derived from HSE06, and from the study of doping limits (r2SCAN, against HSE06's band edges) run on trigonal lithium silver scandium sulfide Li2AgSc3S6 in P31m, #157 finished: width of the Fermi-level window between the doping limits = 1.01 eV
derived from HSE06, and from the study of doping limits (r2SCAN, against HSE06's band edges) run on MgSc4(SH)2S6 in Imm2 finished: width of the Fermi-level window between the doping limits = 0.38 eV
derived from HSE06, and from the study of doping limits (r2SCAN+rVV10, against HSE06's band edges) run on rhombohedral CdGaPS in R3m, #160 finished: width of the Fermi-level window between the doping limits = 1.78 eV
derived from HSE06, and from the study of doping limits (r2SCAN, against HSE06's band edges) run on chalcopyrite LiInSe2 in I-42d finished: width of the Fermi-level window between the doping limits = 2.18 eV
derived from HSE06, and from the study of doping limits (r2SCAN, against HSE06's band edges) run on monoclinic Al5Si18C20PN4 in Pm, #6 finished: width of the Fermi-level window between the doping limits = 0.70 eV
derived from HSE06, and from the study of doping limits (r2SCAN, against HSE06's band edges) run on tetragonal mercury scandium hafnium sulfide HgSc2HfS6 in I41/amd, #141 finished: width of the Fermi-level window between the doping limits = 0.35 eV
derived from HSE06, and from the study of doping limits (r2SCAN+rVV10, against HSE06's band edges) run on trigonal Ge3Te2Se in P-3m1, #164 finished: width of the Fermi-level window between the doping limits = 0.70 eV
derived from HSE06, and from the study of doping limits (r2SCAN, against HSE06's band edges) run on monoclinic Sr2ZnTeO6 in P21/c, #14 finished: width of the Fermi-level window between the doping limits = 2.30 eV
derived from HSE06, and from the study of doping limits (r2SCAN, against HSE06's band edges) run on triclinic thallium gallium titanium oxide Tl9GaTi3O12 in P1, #1 finished: width of the Fermi-level window between the doping limits = 0.58 eV
derived from HSE06, and from the study of doping limits (r2SCAN+rVV10, against HSE06's band edges) run on monoclinic Li6ZnGeSi2Te2Se8 in P21, #4 finished: width of the Fermi-level window between the doping limits = 0.76 eV
derived from HSE06, and from the study of doping limits (r2SCAN+rVV10, against HSE06's band edges) run on rhombohedral gallium aluminum antimonide GaAl31Sb38 in R3, #146 finished: width of the Fermi-level window between the doping limits = 0.56 eV
derived from HSE06, and from the study of doping limits (r2SCAN, against HSE06's band edges) run on MgAl6SiAs8 in P-421m finished: width of the Fermi-level window between the doping limits = 0.56 eV
derived from HSE06, and from the study of doping limits (r2SCAN+rVV10, against HSE06's band edges) run on triclinic LiMgGa3SiTe2Se6 in P1, #1 finished: width of the Fermi-level window between the doping limits = 0.43 eV
derived from HSE06, and from the study of doping limits (r2SCAN, against HSE06's band edges) run on orthorhombic MgSi2B12 in Pnma, #62 finished: width of the Fermi-level window between the doping limits = 2.01 eV
derived from HSE06, and from the study of doping limits (r2SCAN+rVV10, against HSE06's band edges) run on Y2ZnSe4 in Pnma finished: width of the Fermi-level window between the doping limits = 2.07 eV
derived from HSE06, and from the study of doping limits (r2SCAN+rVV10, against HSE06's band edges) run on triclinic cadmium aluminum telluride Cd2Al6Te11 in P1, #1 finished: width of the Fermi-level window between the doping limits = 0.93 eV